Computed values

According to DFT (r2SCAN), ordered W0.25Mo0.75 in Fm-3m, cubic has a 400–700 nm absorption cross section per volume of a sphere in water in the small-particle limit of 9.1 μm²/μm³ and a 700–1350 nm absorption cross section per volume of a sphere in water in the small-particle limit of 4.7 μm²/μm³. At the DFT (r2SCAN) level, Cu7Zn2Ga2 in Imm2, orthorhombic shows a 400–700 nm absorption cross section per volume of a sphere in water in the small-particle limit of 21 μm²/μm³ and a 700–1350 nm absorption cross section per volume of a sphere in water in the small-particle limit of 2.2 μm²/μm³. According to DFT (r2SCAN), Ti4Se5S in C2/m has a 400–700 nm absorption cross section per volume of a sphere in water in the small-particle limit of 21 μm²/μm³ and a 700–1350 nm absorption cross section per volume of a sphere in water in the small-particle limit of 5.9 μm²/μm³. According to DFT (r2SCAN), trigonal BaSi2 in P-3m1 has a 400–700 nm absorption cross section per volume of a sphere in water in the small-particle limit of 12 μm²/μm³ and a 700–1350 nm absorption cross section per volume of a sphere in water in the small-particle limit of 6.4 μm²/μm³. At the DFT (r2SCAN) level, Sr2PdH6 in I4/mmm shows a 400–700 nm absorption cross section per volume of a sphere in water in the small-particle limit of 42 μm²/μm³ and a 700–1350 nm absorption cross section per volume of a sphere in water in the small-particle limit of 4.6 μm²/μm³. At the DFT (r2SCAN) level, VMo3P2 in Immm, orthorhombic shows a 400–700 nm absorption cross section per volume of a sphere in water in the small-particle limit of 10 μm²/μm³ and a 700–1350 nm absorption cross section per volume of a sphere in water in the small-particle limit of 3.6 μm²/μm³. At the DFT (r2SCAN) level, Y2ZrIr4Ge3 in P-4m2 shows a 400–700 nm absorption cross section per volume of a sphere in water in the small-particle limit of 11 μm²/μm³ and a 700–1350 nm absorption cross section per volume of a sphere in water in the small-particle limit of 6.2 μm²/μm³. At the DFT (r2SCAN) level, CaYZn2 in Fm-3m, cubic shows a 400–700 nm absorption cross section per volume of a sphere in water in the small-particle limit of 19 μm²/μm³ and a 700–1350 nm absorption cross section per volume of a sphere in water in the small-particle limit of 9.3 μm²/μm³. At the DFT (r2SCAN) level, RuRhPt2 in P4mm, tetragonal shows a 400–700 nm absorption cross section per volume of a sphere in water in the small-particle limit of 7.3 μm²/μm³ and a 700–1350 nm absorption cross section per volume of a sphere in water in the small-particle limit of 1.4 μm²/μm³. According to DFT (r2SCAN), TiW2Ir9 in P4/mmm, tetragonal has a 400–700 nm absorption cross section per volume of a sphere in water in the small-particle limit of 6.0 μm²/μm³ and a 700–1350 nm absorption cross section per volume of a sphere in water in the small-particle limit of 2.7 μm²/μm³. At the DFT (r2SCAN) level, La2YZnO in P4/mmm, tetragonal shows a 400–700 nm absorption cross section per volume of a sphere in water in the small-particle limit of 23 μm²/μm³ and a 700–1350 nm absorption cross section per volume of a sphere in water in the small-particle limit of 5.6 μm²/μm³. According to DFT (r2SCAN), Ca2NiPtZn in Imm2 has a 400–700 nm absorption cross section per volume of a sphere in water in the small-particle limit of 22 μm²/μm³ and a 700–1350 nm absorption cross section per volume of a sphere in water in the small-particle limit of 7.7 μm²/μm³. At the DFT (r2SCAN) level, ScMgPtAu in F-43m, cubic shows a 400–700 nm absorption cross section per volume of a sphere in water in the small-particle limit of 34 μm²/μm³ and a 700–1350 nm absorption cross section per volume of a sphere in water in the small-particle limit of 1.9 μm²/μm³. According to DFT (r2SCAN), Sc4MgPdCu2 in R-3m has a 400–700 nm absorption cross section per volume of a sphere in water in the small-particle limit of 24 μm²/μm³ and a 700–1350 nm absorption cross section per volume of a sphere in water in the small-particle limit of 8.4 μm²/μm³. At the DFT (r2SCAN) level, NiRhSi2 in P4mm, tetragonal shows a 400–700 nm absorption cross section per volume of a sphere in water in the small-particle limit of 12 μm²/μm³ and a 700–1350 nm absorption cross section per volume of a sphere in water in the small-particle limit of 5.2 μm²/μm³. At the DFT (r2SCAN) level, Ti2CoPt in P4/mmm shows a 400–700 nm absorption cross section per volume of a sphere in water in the small-particle limit of 13 μm²/μm³ and a 700–1350 nm absorption cross section per volume of a sphere in water in the small-particle limit of 4.6 μm²/μm³.